DFT results

| compound | space group | method | remark | C$_{44}$ [GPa] | Voigt-Reuss-Hill Poisson ratio ν$_{VRH}$ | longitudinal acoustic velocity (polycrystalline average) [km s⁻¹] | shear sound speed (polycrystalline) [km s⁻¹] | Debye temperature derived from elastic moduli [K] |
|---|---|---|---|---|---|---|---|---|
| W$_{7}$BaO$_{9}$ | P4/mmm | PET-OMAD-S (machine-learned potential) | - | 78.89 | 0.309 | 5.519 | 2.900 | 422.8 |
| Ta8Nb2CrMo | I4/mmm | SevenNet-0 (machine-learned potential) | - | 12.52 | 0.455 | 4.061 | 1.168 | 152.5 |
| SnTi$_{2}$P | P6$_{3}$/mmc | PET-OMat-S (machine-learned potential) | - | 87.11 | 0.294 | 5.519 | 2.982 | 377.2 |
| Fe14CoPt | I4/mmm | EAM (force field) | - | 124.8 | 0.306 | 5.659 | 2.990 | 439.7 |
| Ag$_{8}$Fe | I4/mmm | PET-OMat-S (machine-learned potential) | - | 34.93 | 0.385 | 3.399 | 1.469 | 191.0 |
| AgPt$_{6}$Fe | P4/mmm | MACE-MPA-0 (machine-learned potential) | - | 93.69 | 0.348 | 4.150 | 2.004 | 269.5 |
| Ag$_{2}$Pt$_{5}$Zr | I4/mmm | SevenNet-l3i5 (machine-learned potential) | - | 48.77 | 0.372 | 3.946 | 1.780 | 233.4 |
| AlFeTi | I4mm | SevenNet-l3i5 (machine-learned potential) | doubtful: it relaxed to a cell whose proportions differ from the given one's by over 8% | 62.77 | 0.340 | 6.391 | 3.150 | 443.9 |